crystal	symmetry	system	method	remark	result
perovskite CaTiO$_3$:Sr,Zr (1 Sr_Ca + 1 Zr_Ti per 8 f.u.)	-	space group P1, single quasi-random configuration, relaxed stress-free cell, referred to pseudocubic axes a ≤ b ≤ c	PBEsol on r2SCAN+rVV10 geometries	not checked against measurements	mean Ti Born charge Z* parallel to a 6.75 e; average Born dynamical charge of Ti along b 6.61 e; mean cc component of the Born effective charge tensor of Ti 6.56 e; mean Zr Born charge Z* parallel to a 6.39 e; average Born dynamical charge of Zr along b 6.36 e; mean cc component of the Born effective charge tensor of Zr 6.49 e
amorphous SiO$_2$ surface carrying 4.1 × 10¹⁴ OH/cm²	-	band of the antisymmetric C-H stretch of CH2 bonded to C and O (mixed with the antisymmetric C-H stretch of CH3 bonded to C; one mode per cell) at the reacting site after the step O-H* + SiMe3(OEt) → O-SiMe2(OEt)* + CH4, A$_{cell}$ = 1.5 nm²	PBEsol	such values missed their lab check in r2SCAN+rVV10; one small patch, and a learned potential made the glass; the product may have lower forms	harmonic vibrational frequency 2997 1/cm
C	Fd-3m	C-Al pair (C$_{\mathrm{i}}$–Al$_{\mathrm{C}}$), charge -2, spin 1/2, about Cs symmetry, nucleus: C with 4 C at 1.50 to 1.56 Å, 2.17 Å from the atom with the most spin, mean of 2 alike	PBEsol on HSE06 geometries	-	isotropic ¹³C hyperfine coupling constant 40.6 MHz; ¹³C anisotropic hyperfine parameter b (A∥ = a + 2b) 3.28 MHz; ∫(ρ↑ − ρ↓) dV over the atom's Voronoi cell 0.033 electrons
clean (001) surface of germanium with 2×1 periodicity	-	reaction Si2H6(g) → Si2H5* + H* (dissociative adsorption; Si2H5 goes to the P atom and H to the Ge atom) at the two atoms of one dimer (bare Ge and bare P), lateral cell area of 2.56 nm²	r2SCAN+rVV10	-	d(Si–P) at the TS (bond formed) 2.67 angstrom; d(H–Ge) at the TS (bond formed) 1.71 angstrom; d(Si–H) at the TS (bond cleaved) 1.70 angstrom; lower bound on ν$_{imag}$ at the transition state 170 1/cm
yttrium aluminum garnet (Y$_3$Al$_5$O$_{12}$)	-	Au interstitial	HSE06	a lower state may be missing; spin-orbit coupling matters here, and is left out; less sure for a partly filled d or f shell; the host's gap may be too narrow; this method missed its lab check	(+3/+1) charge transition level above the VBM 1.67 eV; (+3/+1) charge transition level below the CBM 4.61 eV; (+1/-1) charge transition level above the VBM 4.56 eV; (+1/-1) charge transition level below the CBM 1.73 eV
a-CaMgSi$_2$O$_6$	-	one Ar atom, at one cell's bottleneck, in a ring of 1 Ca, 2 Mg, 3 Si and 6 O atoms, centred 1.97 Å from the nearest atom of the undisturbed glass, closest contact Ar to O 2.52 Å, at the transition state	r2SCAN+rVV10	a learned potential made the glass; bonds of the glass change	net atomic charge on Ar (Bader) -0.04 e; greatest distance moved by any atom of the glass 1.88 angstrom; glass strain energy 1.41 eV; residual network strain energy once the penetrant is removed 0.63 eV
Ga3AlP4	P-43m	Ti on Ga's site, an ordered alloy, in the growth that favours it most, with chemical potentials relative to the elements of -1.6 eV for Ti and 0 eV for Ga	r2SCAN with HSE06 band edges	the defect may not keep this charge in a larger cell; not checked against measurements	E$_{form}$ at the VBM (q = -2) 6.67 eV
N2 Ta1 Ti1	I4$_1$/amd	diffusion of interstitial F	r2SCAN+rVV10 on rescaled r2SCAN geometries	not checked against measurements; the real crystal is probably full of vacancies, unlike this ideal one	migration energy E$_m$ within the (001) plane excluding ZPE 1.00 eV; diffusion barrier in the (001) plane with r2SCAN zero-point correction 1.00 eV
GeAsSe	Pnna	interstitial Si	r2SCAN+rVV10 with HSE06 band edges	a lower state may be missing; a further charge may be stable	minimum stable charge q$_{min}$ -2 e
a single In adatom at an A step (with a square microfacet) of Ir(111)	-	-	transition-state theory on RPBE with r2SCAN+rVV10's prefactor	the same calculation in r2SCAN+rVV10 missed its lab check on barriers; only a scale, as the barrier is under 3 kT	hop frequency per pathway on the terrace at 25 °C 2.1e+11 s⁻¹; hop frequency per pathway on the terrace at 100 °C 2.9e+11 s⁻¹; hop frequency per pathway on the terrace at 250 °C 4.2e+11 s⁻¹; hop frequency per pathway on the terrace at 400 °C 5.1e+11 s⁻¹
monoclinic ZrO$_2$	P2$_1$/c	Si-Nb pair (Si$_{\mathrm{Zr}}$–Nb$_{\mathrm{Zr}}$), charge 0, spin 1/2, about C1 symmetry, nucleus: Zr with 7 O at 2.03 to 2.36 Å, 3.5 Å from the atom with the most spin	HSE06	hardly checked against measurements for such a metal; the isotropic part is numerically unsure by about 3 MHz; the isotropic part lacks core polarization	⁹¹Zr hyperfine interaction tensor eigenvalue closest to zero -5.21 MHz; intermediate-magnitude principal value of the ⁹¹Zr hyperfine tensor -5.58 MHz; zirconium-91 principal hyperfine coupling (largest in magnitude) -7.07 MHz
non-crystalline In-Zn oxide of metal composition In:Zn = 1:1	-	In atom (neighbours O at 2.07, 2.07, 2.07 and 2.13 Å; nearest metal Zn at 3.22 Å; 2.13 Å from the defect) at an O vacancy (charge +2; the missing O was bonded to 2 In and 2 Zn; nearest metals In at 2.1 Å, In at 2.2 Å, Zn at 2.4 Å, Zn at 2.7 Å and Zn at 3.3 Å)	LAK ΔSCF on r2SCAN geometries	not checked against measurements; a learned potential made the glass; without the cell's charged background, about 0.2 eV higher per unit of positive charge	In 3d core-level binding energy shift relative to the In average in the defect-free film 0.25 eV
hydroxylated anatase TiO$_2$ (001) facet with 4.7 singly coordinated OH groups per nm²	-	surface O atom (bonded to 2 Ti, and to Si of the adsorbate; 0.9 Å below the adsorbate-free surface's top heavy atom) beside intact adsorbed Si(nPr)(OMe)3, adsorbed at an areal density of 0.78/nm²	r2SCAN ΔSCF on r2SCAN+rVV10 geometries	its lab check passed, but had no case like this; the real surface's full reconstruction is left out	O 1s core-level binding energy (CLBE, from the surface's pre-adsorption vacuum level, aligned to one measured peak) 536.42 eV; O 1s core-level shift with respect to the substrate line 0.77 eV; O 1s initial-state shift vs. the substrate line 0.00 eV; O 1s final-state shift vs. the substrate line 0.77 eV
clean InP(110)	-	band of the antisymmetric Si-C stretch of CH3 bonded to Si (mixed with the rock of CH3 bonded to Si; one mode per cell) at the reacting site after the step SiMe3(NMe2) → SiMe3* + NMe2*, A$_{cell}$ = 1.5 nm²	rev-vdW-DF2	the product may have lower forms	mean internuclear distance r of the bonds taking part in the stretch 1.882 angstrom
bare monoclinic-phase HfO$_2$ (001) substrate	-	surface Hf atom (bonded to 6 O and H; 1.0 Å below the adsorbate-free surface's top heavy atom) beside reacted SiHMe3 (split into C3H9Si (on Hf and O) and H (on Hf)), adsorbed at an areal density of 0.95/nm²	HSE06 ΔSCF on r2SCAN+rVV10 geometries	its lab check passed, but had no case like this; the surface is metastable, as it has a lower form; its calibration, in a metal, may not carry over; other products may be lower; less sure for a transition metal in a compound	Hf 4f7/2 core-level binding energy (CLBE, from the surface's pre-adsorption vacuum level, aligned to one measured peak) 21.84 eV
amorphous In-Zn oxide (In:Zn = 1:3)	-	O atom (bonded to 3 Zn; 3.32 Å from the defect) at interstitial H (charge +1; as a hydroxyl; nearest metals Zn at 2.4 Å, Zn at 2.5 Å, Zn at 2.7 Å, In at 2.8 Å and Zn at 3.0 Å)	r2SCAN	not checked against measurements; a learned potential made the glass; without the cell's charged background, about 0.2 eV higher per unit of positive charge; with the core hole its sign may differ	initial-state O 1s core-level binding energy shift relative to the O average in the defect-free film -0.39 eV; initial-state O 1s core-level binding energy shift relative to the same atom in the defect-free structure 0.07 eV
Hf1 O4 Zr1	Pc	Sc-Ga pair (Sc$_{\mathrm{Hf}}$–Ga$_{\mathrm{Hf}}$), polar orthorhombic phase, Hf and Zr in alternate (001) planes, charge -1, spin 1/2, about C1 symmetry, nucleus: Zr with 7 O at 2.02 to 2.34 Å, 2.34 Å from the atom with the most spin	PBEsol on HSE06 geometries	this charge is never the stable one; the isotropic part lacks core polarization	⁹¹Zr dipolar hyperfine term T (A∥ = a$_{iso}$ + 2T) -0.55 MHz
α-Al$_2$O$_3$	R-3c	Ag-on-Al substitution, charge +1, spin 1/2, about C1 symmetry, nucleus: O with 3 Al at 1.85 to 1.99 Å and 1 Ag at 2.12 Å, 2.12 Å from the atom with the most spin	DD-PBE0 on HSE06 geometries	-	¹⁷O A$_{iso}$ -60.0 MHz; anisotropic part b of the ¹⁷O hyperfine interaction (A∥ = a$_{iso}$ + 2b) -42.4 MHz; ∫(ρ↑ − ρ↓) dV over the atom's Voronoi cell 0.241 electrons
HfI$_4$ on the fully Si–H terminated Si(111) surface	-	molecular adsorbate, areal density 0.87 nm⁻²	r2SCAN+rVV10	-	surface distortion energy 0.00 eV; E(adsorbate in adsorbed geometry) − E(relaxed free adsorbate) 0.00 eV; interaction energy between the deformed adsorbate and the deformed surface -0.41 eV; nonlocal dispersion contribution to the adsorption energy -0.35 eV; adsorption ΔZPE 0.00 eV; highest harmonic wavenumber of the adsorbate 220 1/cm
(0001) face of β-Si$_3$N$_4$ bearing 6.0 NH$_2$ and 6.0 NH per 100 Å²	-	reaction N-Zr(NH2)(NMe2)2* + NH3 → N-Zr(NH2)2(NMe2)* + HNMe2 (co-reactant's ligand exchange; following N-H* + Zr(NMe2)4 → N-Zr(NMe2)3* + HNMe2 and then N-Zr(NMe2)3* + NH3 → N-Zr(NH2)(NMe2)2* + HNMe2; the grafted Zr is bonded to one NH and one NH2 of the surface), lateral cell size 1.50 nm²	r2SCAN+rVV10	-	energy of the slab's highest occupied state with respect to vacuum prior to reaction -4.55 eV; slab ε$_{LUMO}$ referenced to the vacuum level (before reaction) -1.00 eV; surface-normal dipole of the simulation cell at the TS minus that of the surface before reaction (positive outwards) 0.48 e Å
InAlP2 (P-4m2) with C on 6.25% of the P sites (1.4×10²¹ cm⁻³)	-	ordered alloy, periodic array of neutral dopants, at the undoped r2SCAN lattice, no spin-orbit coupling	LAK on r2SCAN geometries	not checked against measurements	depth of E$_F$ below the valence-band edge for rigid undoped-host bands with the same hole count 0.282 eV; rigid-band density of states at the Fermi level of the undoped host at the same hole concentration 9.7e+21 per eV per cm³
a bilayer of GaSe-type In2SeTe (Se-In-In-Te from the bottom) in AbbA CaaC stacking	-	sites lettered from the bottom, anions in capitals	optB86b-vdW	not checked against measurements	valence band edge E$_v$ relative to the vacuum above the top surface -5.248 eV; conduction band edge E$_c$ relative to the vacuum level on the upper side -4.462 eV
Al(CH$_3$)$_3$* → Al(CH$_3$)$_2$* + CH$_3$* on the (110) face of IrAl, Al/Ir-terminated, with 9.8 F nm⁻² preadsorbed	-	lateral cell area: 1.02 nm²	r2SCAN+rVV10//rev-vdW-DF2	the same calculation in rev-vdW-DF2 missed its lab check on clean surfaces' barriers; the surface itself rearranges; the layer rearranges into a higher form than its reference, and a lower one may exist; an adsorbed state may be short-lived; it may split as it lands; the layer has a lower arrangement that the search missed; the search may have missed a lower arrangement of the layer; may include a further rebuilding of the surface; an earlier saddle may be higher	activation energy from the adsorbed reactant 0.20 eV
zinc blende GaN with Be on 8.33% of the cation sites and Zr on 8.33% of the cation sites	-	stress-free, one quasi-random Ga40Be4Zr4N48 cell	r2SCAN+rVV10	not checked against measurements	lattice constant a 4.492 angstrom